First-principles data

We ran revPBE+D3 on InAlNSb (R3m) (remark: doubtful) and found that its ⟨vF⟩ is 4.316 10⁵ m/s.